First-principles data

At the optB88-vdW//rev-vdW-DF2 level, an adlayer of iPr-amd on Ni-terminated δ-Ni2Si(100) (axes b < a < c) (1.57 nm² cell, iPr-amd: N,N'-diisopropylacetamidinate) (remark: not checked against measurements) shows an average formation energy per adsorbate at a coverage of 0.6 nm⁻², relative to gas-phase CH4, NH3 and H2 of 4.75 eV, an average formation energy per adsorbate at a coverage of 1.3 nm⁻², relative to gas-phase CH4, NH3 and H2 of 4.79 eV and an average formation energy per adsorbate at a coverage of 1.9 nm⁻², relative to gas-phase CH4, NH3 and H2 of 5.09 eV.

According to rev-vdW-DF2, Rh-adsorbed RhSi(011) (MnP-type, Si-terminated, axes b < a < c) (1.58 nm² cell) (remark: not checked against measurements; lies above a mixture of thinner and denser layers in rev-vdW-DF2) has an adlayer formation energy per adsorbate at 2.5/nm², with bulk Rh as the reference state of 0.52 eV and an adlayer formation energy per adsorbate at 5.1/nm², with bulk Rh as the reference state of 0.48 eV.

According to RPBE//rev-vdW-DF2, an adsorbed (CH3)3CN layer on N-terminated ε-phase TaN(10-11) (1.12 nm² cell) (remark: not checked against measurements; a forced packing, past saturation) has an average formation energy per adsorbate at a coverage of 4.5 nm⁻², relative to gas-phase CH4, NH3 and H2 of 4.53 eV.

According to r2SCAN+rVV10//rev-vdW-DF2, CN-covered Al-terminated Al3Ta(110) (1.4 nm² cell) (remark: not checked against measurements; the surface itself rearranges; at best metastable in rev-vdW-DF2; may be far too high, as forms that rebuild the surface were set aside) has an average formation energy per adsorbate at a coverage of 9.3 nm⁻², relative to gas-phase CH4, NH3 and H2 of 2.68 eV.

At the optB88-vdW//rev-vdW-DF2 level, I/TiSi(210) (atomic adlayer, Si-terminated substrate, b < c < a) (0.97 nm² cell) (remark: not checked against measurements; lies above a mixture of thinner and denser layers in rev-vdW-DF2) shows an average formation energy per adsorbate with respect to I2 gas, 2.1 adsorbates/nm² of -1.61 eV.

According to optB88-vdW//rev-vdW-DF2, an adlayer of NH on Al/Ru-terminated RuAl(110) (1.01 nm² cell) (remark: not checked against measurements; the surface itself rearranges) has a ΔE_f per adsorbate at 13.8 nm^-2 vs. NH3(g) and H2(g), mean of 0.02 eV and a ΔE_f per adsorbate at 15.8 nm^-2 vs. NH3(g) and H2(g), mean of 0.26 eV.

According to r2SCAN+rVV10//rev-vdW-DF2, SiCl adlayer on the Mo(110) surface (1.12 nm² cell) (remark: at best metastable in rev-vdW-DF2) has an average formation energy per adsorbate at a coverage of 0.9 nm⁻², relative to gas-phase SiH4, HCl and H2 of -2.59 eV and an average formation energy per adsorbate at a coverage of 12.5 nm⁻², relative to gas-phase SiH4, HCl and H2 of -1.61 eV.

According to optB88-vdW//rev-vdW-DF2, an adlayer of EtCp on Ir(111) (1.61 nm² cell) (remark: not checked against measurements; a forced packing, past saturation) has a ΔE_f per adsorbate at 4.3 nm^-2 vs. CH4(g) and H2(g), mean of 6.34 eV.

At the RPBE//rev-vdW-DF2 level, an adlayer of SiH3 on Ni/Si-terminated NiSi(111) (1.16 nm² cell) (remark: not checked against measurements) shows a ΔE_f per adsorbate at 0.9 nm^-2 vs. SiH4(g) and H2(g), mean of -0.53 eV, a ΔE_f per adsorbate at 2.6 nm^-2 vs. SiH4(g) and H2(g), mean of -0.49 eV, a ΔE_f per adsorbate at 3.5 nm^-2 vs. SiH4(g) and H2(g), mean of -0.37 eV, a ΔE_f per adsorbate at 4.3 nm^-2 vs. SiH4(g) and H2(g), mean of -0.29 eV, a ΔE_f per adsorbate at 5.2 nm^-2 vs. SiH4(g) and H2(g), mean of -0.19 eV and a ΔE_f per adsorbate at 6.0 nm^-2 vs. SiH4(g) and H2(g), mean of -0.03 eV.

At the RPBE//rev-vdW-DF2 level, adsorbed layer of P atoms on Al-terminated theta-CuAl2(001) (1.46 nm² cell) (remark: not checked against measurements; the surface itself rearranges) shows a ΔE_f per adsorbate at 5.5 nm^-2 vs. PH3(g) and H2(g), mean of -1.26 eV, a ΔE_f per adsorbate at 6.2 nm^-2 vs. PH3(g) and H2(g), mean of -1.12 eV, a ΔE_f per adsorbate at 6.8 nm^-2 vs. PH3(g) and H2(g), mean of -0.98 eV and a ΔE_f per adsorbate at 8.2 nm^-2 vs. PH3(g) and H2(g), mean of -0.72 eV.

According to RPBE//rev-vdW-DF2, atomic silicon adsorbed as a layer on Co/Si-terminated CoSi2(110) (1.21 nm² cell) (remark: not checked against measurements; at best metastable in rev-vdW-DF2) has a ΔE_f per adsorbate at 16.5 nm^-2 vs. SiH4(g) and H2(g), mean of 0.00 eV.

At the r2SCAN+rVV10//rev-vdW-DF2 level, an adlayer of acac on Al/Sc-terminated Al3Sc(111) (1.16 nm² cell, acac: acetylacetonate) (remark: not checked against measurements; the surface itself rearranges; at best metastable in rev-vdW-DF2; a forced packing, past saturation; may be too high, as it was run without spin) shows an average formation energy per adsorbate at a coverage of 4.3 nm⁻², relative to gas-phase CH4, H2O and H2 of 4.62 eV.

According to RPBE//rev-vdW-DF2, an adlayer of atomic Al on Al-terminated γ-TiAl(110) (1.37 nm² cell) (remark: not checked against measurements) has an adlayer formation energy per adsorbate at 0.7/nm², with bulk Al as the reference state of 0.30 eV, an adlayer formation energy per adsorbate at 8.8/nm², with bulk Al as the reference state of -0.11 eV, an adlayer formation energy per adsorbate at 11.0/nm², with bulk Al as the reference state of -0.10 eV and an adlayer formation energy per adsorbate at 17.5/nm², with bulk Al as the reference state of -0.10 eV.

At the r2SCAN+rVV10//rev-vdW-DF2 level, an adlayer of atomic Co on Co(0001) (0.85 nm² cell) (remark: not checked against measurements) shows an adlayer formation energy per adsorbate at 1.2/nm², with bulk Co as the reference state of 0.95 eV.

At the RPBE//rev-vdW-DF2 level, Si-terminated hexagonal MoSi2(10-11) covered with atomic fluorine (1.07 nm² cell) (remark: not checked against measurements) shows an average formation energy per adsorbate with respect to F2 gas, 0.9 adsorbates/nm² of -3.68 eV.

At the optB88-vdW//rev-vdW-DF2 level, NH2 on RhAl(110) with mixed Al/Rh termination (1.01 nm² cell) (remark: not checked against measurements; the surface itself rearranges) shows a ΔE_f per adsorbate at 11.9 nm^-2 vs. NH3(g) and H2(g), mean of -0.07 eV and a ΔE_f per adsorbate at 13.8 nm^-2 vs. NH3(g) and H2(g), mean of 0.02 eV.

According to rev-vdW-DF2, NiSi2(111)-Si surface carrying an atomic O adlayer (1.15 nm² cell) (remark: not checked against measurements) has an average formation energy per adsorbate with respect to O2 gas, 0.9 adsorbates/nm² of -2.49 eV.

At the rev-vdW-DF2 level, atomic fluorine overlayer on the rhodium (111) surface (1.01 nm² cell) shows an average formation energy per adsorbate with respect to F2 gas, 1.0 adsorbates/nm² of -2.59 eV, an average formation energy per adsorbate with respect to F2 gas, 4.0 adsorbates/nm² of -2.59 eV, an average formation energy per adsorbate with respect to F2 gas, 6.0 adsorbates/nm² of -2.55 eV, an average formation energy per adsorbate with respect to F2 gas, 7.9 adsorbates/nm² of -2.50 eV, an average formation energy per adsorbate with respect to F2 gas, 9.9 adsorbates/nm² of -2.40 eV and an average formation energy per adsorbate with respect to F2 gas, 11.9 adsorbates/nm² of -2.32 eV.

At the r2SCAN+rVV10//rev-vdW-DF2 level, an adlayer of acac on Sc/Si-terminated ScSi(010) (axes c < a < b) (1.6 nm² cell, acac: acetylacetonate) (remark: not checked against measurements; the program warned about an electronic state; may be far too high, as forms that rebuild the surface were set aside) shows an average formation energy per adsorbate at a coverage of 4.4 nm⁻², relative to gas-phase CH4, H2O and H2 of 3.70 eV.

According to r2SCAN+rVV10//rev-vdW-DF2, N(CH3)2 on HfN(100) with mixed Hf/N termination (1.03 nm² cell) (remark: not checked against measurements; a forced packing, past saturation; the program warned about an electronic state) has an average formation energy per adsorbate at a coverage of 6.8 nm⁻², relative to gas-phase CH4, NH3 and H2 of 1.38 eV and an average formation energy per adsorbate at a coverage of 7.8 nm⁻², relative to gas-phase CH4, NH3 and H2 of 2.16 eV.

According to r2SCAN+rVV10//rev-vdW-DF2, the Ru(0001) surface with a layer of adsorbed MeCp ligands (1.02 nm² cell) (remark: not checked against measurements) has a ΔE_f per adsorbate at 1.0 nm^-2 vs. CH4(g) and H2(g), mean of 4.53 eV, a ΔE_f per adsorbate at 2.0 nm^-2 vs. CH4(g) and H2(g), mean of 4.66 eV, a ΔE_f per adsorbate at 2.9 nm^-2 vs. CH4(g) and H2(g), mean of 4.94 eV and a ΔE_f per adsorbate at 3.9 nm^-2 vs. CH4(g) and H2(g), mean of 5.66 eV.

At the rev-vdW-DF2 level, an adlayer of TiCp on Al-terminated Al3Ti(110) (1.4 nm² cell) (remark: not checked against measurements; the program warned about an electronic state) shows an average formation energy per adsorbate at a coverage of 1.4 nm⁻², relative to bulk Ti and gas-phase CH4 and H2 of 3.94 eV and an average formation energy per adsorbate at a coverage of 4.3 nm⁻², relative to bulk Ti and gas-phase CH4 and H2 of 4.34 eV.

According to optB88-vdW//rev-vdW-DF2, hydrogen adatom layer on the IrAl(110) surface exposing both aluminum and iridium (1.02 nm² cell) (remark: not checked against measurements) has an average formation energy per adsorbate with respect to H2 gas, 1.0 adsorbates/nm² of -0.58 eV, an average formation energy per adsorbate with respect to H2 gas, 3.9 adsorbates/nm² of -0.63 eV, an average formation energy per adsorbate with respect to H2 gas, 5.9 adsorbates/nm² of -0.61 eV, an average formation energy per adsorbate with respect to H2 gas, 7.8 adsorbates/nm² of -0.59 eV, an average formation energy per adsorbate with respect to H2 gas, 11.7 adsorbates/nm² of -0.55 eV and an average formation energy per adsorbate with respect to H2 gas, 13.7 adsorbates/nm² of -0.52 eV.

According to optB88-vdW//rev-vdW-DF2, TaSi2(10-12)-Si surface carrying an atomic F adlayer (1.53 nm² cell) (remark: not checked against measurements; the surface itself rearranges; may be far too high, as forms that rebuild the surface were set aside) has an average formation energy per adsorbate with respect to F2 gas, 15.7 adsorbates/nm² of -3.94 eV and an average formation energy per adsorbate with respect to F2 gas, 19.6 adsorbates/nm² of -3.89 eV.